Computed values

r2SCAN meta-GGA predicts that antipolar orthorhombic (Pbca) ZrO2 with Ge on 6.25% of the cation sites (clamped to the polar phase's (111) plane at +3% biaxial strain, in its own lowest orientation, one quasi-random Zr30Ge2O64 cell) (remark: not checked against measurements) has a min(a_pc, b_pc, c_pc) of 5.108 Å, a b_pc (a_pc ≤ b_pc ≤ c_pc) of 5.206 Å and a longest pseudocubic lattice constant of 5.284 Å.

DFT (PBEsol) predicts that HfO2:Mn (9.38 cat%) in the monoclinic P21/c phase with compensating V_O on 4.69% of sites (stress-free, one quasi-random Hf29Mn3O61 cell) (remark: not checked against measurements) has a min(a_pc, b_pc, c_pc) of 5.115 Å, a b_pc (a_pc ≤ b_pc ≤ c_pc) of 5.135 Å and a longest pseudocubic lattice constant of 5.282 Å.

DFT-LDA predicts that tetragonal (P42/nmc) HfO2 doped with 37.5 at.% Sn (cation basis) (stress-free, one quasi-random Hf20Sn12O64 cell) (remark: not checked against measurements; the tetragonal cell is distorted, and is tetragonal only on average) has a min(a_pc, b_pc, c_pc) of 5.003 Å, a b_pc (a_pc ≤ b_pc ≤ c_pc) of 5.046 Å and a longest pseudocubic lattice constant of 5.219 Å.

DFT-LDA predicts that Ce-substituted Hf0.5Zr0.5O2 (monoclinic, P21/c) with a Ce cation fraction of 12.5% (clamped to the polar phase's (001) plane at -2% biaxial strain, in its own lowest orientation, one quasi-random Hf14Zr14Ce4O64 cell) (remark: not checked against measurements; the monoclinic phase is strongly distorted) has a min(a_pc, b_pc, c_pc) of 4.949 Å, a b_pc (a_pc ≤ b_pc ≤ c_pc) of 5.125 Å and a longest pseudocubic lattice constant of 5.390 Å.

r2SCAN meta-GGA predicts that HfO2 in the non-polar Pbcn phase with V substituting on 12.5% of cation sites and cation vacancies on 3.12% of cation sites compensating the charge (stress-free, one quasi-random Hf27V4O64 cell) (remark: not checked against measurements) has a min(a_pc, b_pc, c_pc) of 4.849 Å, a b_pc (a_pc ≤ b_pc ≤ c_pc) of 5.182 Å and a longest pseudocubic lattice constant of 5.704 Å.

DFT-LDA predicts that t-Hf0.5Zr0.5O2:Dy (P42/nmc) with 18.8% Dy on the cation sublattice and 4.69% charge-compensating V_O on the O sublattice (stress-free, one quasi-random Hf13Zr13Dy6O61 cell) (remark: not checked against measurements; the tetragonal cell is distorted, and is tetragonal only on average; nearer to cubic than to tetragonal) has a min(a_pc, b_pc, c_pc) of 5.077 Å, a b_pc (a_pc ≤ b_pc ≤ c_pc) of 5.084 Å and a longest pseudocubic lattice constant of 5.085 Å.

DFT (PBEsol) predicts that Pbcn-HfO2 containing 6.25 at.% Al (cation basis) and 3.12 at.% F (anion basis) (stress-free, one quasi-random Hf30Al2O62F2 cell) (remark: not checked against measurements) has a min(a_pc, b_pc, c_pc) of 4.882 Å, a b_pc (a_pc ≤ b_pc ≤ c_pc) of 5.171 Å and a longest pseudocubic lattice constant of 5.686 Å.

r2SCAN meta-GGA gives m-phase HfO2 with P21/c symmetry (clamped to the polar phase's (011) plane at +2% biaxial strain, in its own lowest orientation) (remark: not checked against measurements) a min(a_pc, b_pc, c_pc) of 4.902 Å, a b_pc (a_pc ≤ b_pc ≤ c_pc) of 5.035 Å and a longest pseudocubic lattice constant of 5.352 Å.

DFT (PBEsol) predicts that Ti-substituted Hf0.5Zr0.5O2 (monoclinic, P21/c) with a Ti cation fraction of 6.25% (clamped to the polar phase's (111) plane at +1% biaxial strain, in its own lowest orientation, one quasi-random Hf15Zr15Ti2O64 cell) (remark: not checked against measurements) has a min(a_pc, b_pc, c_pc) of 4.904 Å, a b_pc (a_pc ≤ b_pc ≤ c_pc) of 5.067 Å and a longest pseudocubic lattice constant of 5.278 Å.

DFT (PBEsol) predicts that Te-doped antipolar orthorhombic Pbca HfO2 with 3.12% of the cation sites occupied by Te (stress-free, one quasi-random Hf31TeO64 cell) (remark: not checked against measurements) has a min(a_pc, b_pc, c_pc) of 5.000 Å, a b_pc (a_pc ≤ b_pc ≤ c_pc) of 5.056 Å and a longest pseudocubic lattice constant of 5.226 Å.

r2SCAN meta-GGA gives t-Hf0.5Zr0.5O2:La (P42/nmc) with 12.5% La on the cation sublattice and 3.12% charge-compensating V_O on the O sublattice (clamped to the polar phase's (111) plane at -2% biaxial strain, in its own lowest orientation, one quasi-random Hf14Zr14La4O62 cell) (remark: not checked against measurements; the tetragonal cell is distorted, and is tetragonal only on average) a min(a_pc, b_pc, c_pc) of 5.164 Å, a b_pc (a_pc ≤ b_pc ≤ c_pc) of 5.180 Å and a longest pseudocubic lattice constant of 5.182 Å.

r2SCAN meta-GGA predicts that antipolar orthorhombic (Pbca) Hf0.25Zr0.75O2 with uncompensated vacancies on 3.12% of the O sites (stress-free, one quasi-random Zr24Hf8O62 cell) (remark: not checked against measurements) has a min(a_pc, b_pc, c_pc) of 5.038 Å, a b_pc (a_pc ≤ b_pc ≤ c_pc) of 5.071 Å and a longest pseudocubic lattice constant of 5.259 Å.

DFT-LDA predicts that HfO2:Sr (3.12 cat%) in the monoclinic P21/c phase with compensating V_O on 1.56% of sites (clamped to the polar phase's (001) plane at +2% biaxial strain, in its own lowest orientation, one quasi-random Hf31SrO63 cell) (remark: not checked against measurements) has a min(a_pc, b_pc, c_pc) of 5.082 Å, a b_pc (a_pc ≤ b_pc ≤ c_pc) of 5.088 Å and a longest pseudocubic lattice constant of 5.297 Å.

HSE06 hybrid DFT gives (La,Ce):HfO2, tetragonal P42/nmc, 12.5% La plus 6.25% Ce cation-site substitution with compensating vacancies on 3.12% of O sites (stress-free, one quasi-random Hf26La4Ce2O62 cell) (remark: not checked against measurements; the tetragonal cell is distorted, and is tetragonal only on average) a min(a_pc, b_pc, c_pc) of 5.142 Å, a b_pc (a_pc ≤ b_pc ≤ c_pc) of 5.187 Å and a longest pseudocubic lattice constant of 5.281 Å.

DFT-LDA gives t-Hf0.5Zr0.5O2:Zn (P42/nmc) with 3.12% Zn on the cation sublattice and 1.56% charge-compensating V_O on the O sublattice (clamped to the polar phase's (001) plane at +2% biaxial strain, in its own lowest orientation, one quasi-random Zr16Hf15ZnO63 cell) (remark: not checked against measurements; the tetragonal cell is distorted, and is tetragonal only on average) a min(a_pc, b_pc, c_pc) of 4.978 Å, a b_pc (a_pc ≤ b_pc ≤ c_pc) of 5.095 Å and a longest pseudocubic lattice constant of 5.294 Å.

r2SCAN+rVV10 predicts that t-Hf0.5Zr0.5O2:Sb (P42/nmc) with 12.5% Sb on the cation sublattice and 3.12% charge-compensating V_O on the O sublattice (stress-free, one quasi-random Hf14Zr14Sb4O62 cell) (remark: not checked against measurements; the tetragonal cell is distorted, and is tetragonal only on average) has a min(a_pc, b_pc, c_pc) of 5.080 Å, a b_pc (a_pc ≤ b_pc ≤ c_pc) of 5.117 Å and a longest pseudocubic lattice constant of 5.235 Å.